First-principles data

We ran transition-state theory on HSE06-D3(BJ)//r²SCAN+rVV10 on MoO2Br2 adsorbed on a full inhibitor layer of (dimethylamino)trimethylsilane (bound by SiMe3(NMe2) + H* → SiC3H9* + C2H7N; 2.8 per nm²) on OH-terminated amorphous SiO₂ (4.1 OH nm⁻²) (lateral cell area 1.45 nm², under 10 Pa of gas) (remark: not checked against measurements; one patch of a glass that a learned potential made; the slab has a lower form; with estimated vibrations) and found that its log10 of the equilibrium fractional coverage by the intact molecule, ignoring reactions (400 °C) is -9.2.
When a Ga interstitial in InGaZnO₄ (#10) (ordered cations, spin moment of 0 μB in the +3 charge state and 1 μB in the +2 charge state, with the +3 state in a metastable geometry) is calculated with HISS (remark: the same atoms are lower as another defect; one charge is never the lowest (negative U); from an extrapolated curve; such values missed their lab check), the relaxation energy (charge +2, from the geometry of charge +3) is 1.11 eV and the Huang Rhys factor (charge +2, from the geometry of charge +3) is 28.
When the formation of the SiF(NH₂)₂⁺/NH₂⁻ ion pair in electron collisions with free SiF(NH₂)₃ molecules is calculated with ωB97M-V//ωB97X-D3(BJ) (remark: not checked against measurements), the thermochemical threshold energy at 0 K is 10.51 eV.
When AlMe3 adsorbed on hydroxylated α-Al2O3(1-102), with 4.1 terminal OH and 4.1 bridging OH per nm² (intact molecule, surface coverage 0.82 nm^-2) is calculated with HSE06-D3//r²SCAN+rVV10 (remark: not checked against measurements; at best metastable, as a reacted form is lower in r2SCAN+rVV10), the adsorption energy (against half a free Al2Me6 molecule) is -1.42 eV.
We ran transition-state theory on r²SCAN+rVV10 on the etch step (*N)SiF3 + HCl(g) → *NH + SiClF3(g) (HCl breaking the last Si-N back bond; once the site has reacted with 2 HF) on amorphous Si3N4 with 4.3 F and 4.3 NH per nm² (at the Si that starts bonded to F at 1.57, F at 1.57, F at 1.58 and N at 1.68 Å, whose 1.68 Å bond breaks, 1.16 nm² cell) (remark: this method missed its lab check on barriers; its edge-sharing tetrahedra may be unusually reactive; one patch of a glass that a learned potential made; one site of one small amorphous model; the reference surface relaxed to a lower form; the surface is metastable, as it has a lower form) and found that its log10 of the rate of crossing the barrier in s⁻¹ (from the gas at 1 Torr, per free site, 25 °C) is -10.3, its log10 of the rate of crossing the barrier in s⁻¹ (from the gas at 1 Torr, per free site, 250 °C) is -5.2, its log10 of the rate of crossing the barrier in s⁻¹ (from the gas at 1 Torr, per free site, 600 °C) is -2.4, its log10 of the rate constant of crossing the barrier in s⁻¹ (from the adsorbed state, 25 °C) is -6.2, its log10 of the rate constant of crossing the barrier in s⁻¹ (from the adsorbed state, 250 °C) is 1.1 and its log10 of the rate constant of crossing the barrier in s⁻¹ (from the adsorbed state, 600 °C) is 4.9.
When substitutional As at the Ta site 0.8 Å below the Si-terminated TaSi₂(10-12) surface (relaxed As position: off-site) is calculated with RPBE on rescaled rev-vdW-DF2 geometries (remark: the same calculation in rev-vdW-DF2 missed its lab check on pure metals), the substitution energy (As taken from gaseous AsH3 minus 3/2 H2, Ta returned to solid Ta) is 1.11 eV.
We ran transition-state theory on RPBE//r²SCAN+rVV10 on the reaction H* + H* → H2(g) (recombinative desorption) at an atom of a step's edge and the lower terrace's nearest (C-H and Si-H) on step-and-terrace 4H-SiC(0001) surface, H-covered, with a step height of one bilayer (surface cell area 2.62 nm²) (remark: r2SCAN+rVV10 missed its lab check on barriers) and found that its log10 of the rate constant of crossing the barrier in s⁻¹ (1100 °C) is 1.8, its log10 of the rate constant of crossing the barrier in s⁻¹ (1350 °C) is 3.8 and its log10 of the rate constant of crossing the barrier in s⁻¹ (1600 °C) is 5.4.
We ran r²SCAN+rVV10 on a free-standing (111) film of 8 cation layers cut from polar orthorhombic (Pca21) HfO2 (polar axis c, with 1 × (F⁻ added on the positive face and O replaced by F on the negative face) per 45 Å² cell) (remark: not checked against measurements) and found that its mean bond length of O bound to 4 cations (at the polarization's negative face) is 2.17 Å and its mean Bader charge of O bound to 4 cations (at the polarization's negative face) is -1.33 e.
When Pt on Ti's site in amorphous Ti42C17N41 (mean over sites) is calculated with PBEsol on r²SCAN geometries (remark: not checked against measurements; a learned potential made the glass; some hops don't start from their lowest state; sites were chosen for an easy hop of the host's atom), the barrier to hop into a neighbouring Ti vacancy is 0.74 eV.
We ran DFT-r2SCAN on LiPt₂ (#227) (DFT-r2SCAN optimised crystal structure) and found that its mean Fermi velocity is 8.39 ×10⁵ m/s.
We ran DFT-r2SCAN on an H atom (neighbours Zn at 1.67 Å (which has 3 O), Ga at 2.01 Å (4 O), In at 2.12 Å (4 O); nearest O at 2.46 and 2.57 Å) at an O vacancy holding one H (charge +1; as H on metal; the missing O was bonded to 1 In, 1 Ga and 2 Zn; nearest metals Ga at 1.8 Å, Zn at 1.9 Å, In at 2.4 Å, Zn at 2.6 Å and Ga at 3.6 Å) in amorphous In-Ga-Zn-O (In:Ga:Zn = 1:3:2) (remark: such values missed their lab check, which had only other elements; a learned potential made the glass; the sign means little, as η is near 1) and found that its quadrupole coupling C_Q of ²H is -0.042 MHz and its field-gradient asymmetry η is 0.89.
When the gas-phase ion-pair formation e⁻ + SiMe2(vinyl) → SiMe(vinyl)⁺ + CH3⁻ + e⁻ is calculated with PBE0-D3(BJ)//ωB97X-D3(BJ) (remark: not checked against measurements), the thermochemical threshold energy at 0 K is 10.37 eV.
We ran ωB97M-V without VV10//ωB97X-D3(BJ) on gaseous InMe(OH)2 (name: dihydroxo(methyl)indium) (remark: not checked against measurements) and found that its mean static electronic polarizability is 8.43 Å³.
When an O atom (bonded to 4 In; 3.69 Å from the defect) at an O vacancy (charge 0; the missing O was bonded to 4 In; nearest metals In at 2.0 Å, In at 2.0 Å, In at 2.4 Å, In at 2.7 Å and In at 4.0 Å) in In₂O₃ (amorphous) is calculated with DFT-r2SCAN (remark: not checked against measurements; a learned potential made the glass; it may ionize in a larger cell; with the core hole its sign may differ), the initial-state O 1s binding-energy shift (relative to its element's mean in the defect-free film) is -0.17 eV and the initial-state O 1s binding-energy shift (relative to the same atom without the defect) is 0.04 eV.
When gaseous Hf(NMe2)4⁻ (doublet, anion of: tetrakis(dimethylamido)hafnium (TDMAH)) is calculated with ωB97X-D3(BJ) (remark: the ion is at best metastable), the Hirshfeld charge on the Hf atom is 0.49 e, the least positive Hirshfeld charge on one dimethylamido ligand is -0.42 e, the most positive Hirshfeld charge on one dimethylamido ligand is -0.33 e, the Hirshfeld spin population on the Hf atom is 0.70, the lowest Hirshfeld spin population on one dimethylamido ligand is 0.04 and the highest Hirshfeld spin population on one dimethylamido ligand is 0.13.
We ran r²SCAN + a Boltzmann-Landauer line model on a polycrystalline θ-CuAl2 interconnect line with a 1 nm nonconducting liner (trench twice as deep as wide, 295 K, diffuse walls, no grain boundaries) (remark: not checked against measurements; some of the line model's inputs missed their lab checks) and found that its resistance per length (12 nm wide trench) is 478 Ω/μm.
We ran DFT-PBEsol on an ordered alloy with As on 1 of 8 N sites in AlN (P63mc) (wurtzite structure, neutral Al8N7As cell of symmetry P3m1, in shear on (10-10) along [-12-10], other stresses relaxed) and found that its true shear stress (at 1.4% shear strain) is 1.31 GPa, its true shear stress (at 3.5% shear strain) is 3.22 GPa, its true shear stress (at 7% shear strain) is 6.18 GPa, its true shear stress (at 10.5% shear strain) is 8.64 GPa, its true shear stress (at 14% shear strain) is 10.3 GPa and its true shear stress (at 17.5% shear strain) is 10.7 GPa.
We ran B2GP-PLYP-D3(BJ)//ωB97X-D3(BJ) on the gas-phase electron-impact dissociative ionization e + CHCl₂I → CHClI⁺ + Cl + 2e (remark: this method's mean absolute error is over its lab check's limit) and found that its thermochemical threshold energy at 0 K is 11.00 eV.
When the reaction Mo(cyclo[CCHCHCHCH])(Cp)* → Mo(Cp)* + cyclo[CCHCHCHCH]* on Si-terminated tetragonal MoSi2(112) is calculated with harmonic transition-state theory on r²SCAN+rVV10//rev-vdW-DF2 (remark: the same calculation in rev-vdW-DF2 missed its lab check on barriers), the log10 of the forward rate constant in s⁻¹ (200 °C) is 7.9, the log10 of the forward rate constant in s⁻¹ (300 °C) is 9.0, the log10 of the forward rate constant in s⁻¹ (400 °C) is 9.7 and the log10 of the backward rate constant in s⁻¹ (300 °C, per site at unit coverages) is -1.1.
When gaseous Se(OH)2⁻ (doublet, anion of: dihydroxoselenium) is calculated with ωB97X-D3(BJ), the Se-O distance (center to ligand) is 2.009 Å and the O-Se-O angle is 159 degrees.
When monoclinic (P21/c) Hf0.5Zr0.5O2 with Ge on 9.38% of the cation sites (stress-free, one quasi-random Zr15Hf14Ge3O64 cell) is calculated with r²SCAN+rVV10, the mean Born effective charge of Ge is 4.34 e, the mean Born effective charge of Hf is 5.15 e, the mean Born effective charge of Zr is 5.25 e and the mean Born effective charge of O is -2.56 e.
When a pair of neutral Ne and Hg atoms in vacuum (lowest electronic state obtained, classical binary collision, repulsive part of the potential only, neon on mercury at rest, incident energy in the lab frame) is calculated with scalar-relativistic r²SCAN (remark: not checked against measurements), the nuclear stopping cross section (at 110 eV) is 68.0 eV Å², the nuclear stopping cross section (at 330 eV) is 121 eV Å², the nuclear stopping cross section (at 1101 eV) is 207 eV Å² and the nuclear stopping cross section (at 3302 eV) is 306 eV Å².
When the dissociation of adsorbed CH₂CHCCH into adsorbed CHCHCCH and H on Ni/Si-terminated NiSi(010) (b < a < c setting) is calculated with harmonic transition-state theory on optB88-vdW//rev-vdW-DF2 (remark: the same calculation in rev-vdW-DF2 missed its lab check on barriers), the log10 of the forward rate constant in s⁻¹ (200 °C) is 4.4, the log10 of the forward rate constant in s⁻¹ (300 °C) is 6.0, the log10 of the forward rate constant in s⁻¹ (400 °C) is 7.1, the log10 of the backward rate constant in s⁻¹ (300 °C, per site at unit coverages) is 5.3 and the log10 of the reaction probability per collision from the gas (300 °C) is 0.0.
We ran rev-vdW-DF2//r²SCAN+rVV10 on the etch step (*Si)2SiBr2 + F(g) → (*Si)SiBr2F + *Si• (F• breaking the Si-Si back bond; once the site has reacted with 1 Br2) on Si(100)-(2×1), with one Br on each dimer atom (1.18 nm² cell) (remark: not checked against measurements; includes the strain of a crowded layer; its electronic state is in doubt; one ligand starts as a bridge to another atom; other bonds change too) and found that its reaction energy (from the separated reactants to the product) is -3.94 eV.
We ran DFT-r2SCAN on cleavage along the (0001) plane of La₂O₃ (#164) (A-type structure, cut between atomic planes 1.79 Å apart, with O outermost on both sides) and found that its rigid separation energy (at a rigid opening of 0.15 Å) is 0.077 J/m², its rigid separation energy (at a rigid opening of 0.3 Å) is 0.246 J/m², its rigid separation energy (at a rigid opening of 0.45 Å) is 0.444 J/m², its rigid separation energy (at a rigid opening of 0.6 Å) is 0.640 J/m², its rigid separation energy (at a rigid opening of 0.8 Å) is 0.872 J/m² and its rigid separation energy (at a rigid opening of 1.05 Å) is 1.102 J/m².
We ran ωB97X-D3(BJ) on gaseous TaMe3 (name: trimethyltantalum) (remark: a ground state's spin is unsure) and found that its Hirshfeld charge on the Ta atom is 0.44 e and its Hirshfeld charge on each methyl ligand is -0.14 e.
When TaH(CH₃)₃Cl* → Ta(CH₃)₃Cl* + H* on the Al-terminated Al₃Ta(110) surface is calculated with harmonic transition-state theory on rev-vdW-DF2 (remark: this method missed its lab check on barriers), the log10 of the forward rate constant in s⁻¹ (200 °C) is 7.7, the log10 of the forward rate constant in s⁻¹ (300 °C) is 8.7, the log10 of the forward rate constant in s⁻¹ (400 °C) is 9.4 and the log10 of the backward rate constant in s⁻¹ (300 °C, per site at unit coverages) is 9.3.
We ran HSE06 ΔSCF on r²SCAN+rVV10 geometries on a Cl atom (bonded to 2 Ga of the surface) of the adsorbed product of the step MoO2Cl2 → MoO2Cl* + Cl* on bare β-Ga2O3(010) (coverage 0.73 per nm²) (remark: not checked against measurements; the surface is metastable, as it has a lower form; the product may have lower forms) and found that its core-level Cl 2p3/2 binding-energy shift (relative to Cl bonded to Mo in gaseous MoO2Cl2) is -1.12 eV.
We ran scalar-relativistic r²SCAN on an isolated pair of neutral P and Mo atoms (lowest electronic state found, spin-unrestricted) and found that its net number of unpaired spins (1.1 Å apart) is 1, its net number of unpaired spins (1.2 Å apart) is 1, its net number of unpaired spins (1.3 Å apart) is 3, its net number of unpaired spins (1.4 Å apart) is 3, its net number of unpaired spins (1.5 Å apart) is 3 and its net number of unpaired spins (1.6 Å apart) is 3.
We ran r²SCAN+rVV10 on tetrakis(dimethylamido)hafnium adsorbed on a full inhibitor layer of acetic acid (bound by AcOH → C2H3O2* + ½ H2; 7.6 per nm²) on pristine Ru(0001) (1.57 nm² surface unit cell) and found that its shortest distance from the molecule's H to an inhibitor's H is 2.26 Å, its height of the precursor's Hf above the undisturbed layer's top heavy atom is 4.2 Å and its net Bader charge of the adsorbed molecule is 0.01 e.
When an ordered monolayer of the alcohol C4H10O (R-OH → RO* + ½ H2, R = butyl) on bare Cu(111) (3.64 molecules per nm², 1 per cell) is calculated with rev-vdW-DF2 (remark: this kind of calculation missed its lab check), the monolayer thickness (from the uncoated surface's top atom to the molecules', not counting H) is 5.0 Å.
When t-phase HfO₂ (space group P42/nmc) with 3.12 cation% Sn (fully relaxed, single Hf₃₁SnO₆₄ SQS) is calculated with HSE06 on r²SCAN+rVV10 geometries (remark: the same calculation in r2SCAN+rVV10 missed its lab check), the energy relative to the polar Pca21 phase is 72.9 meV per formula unit.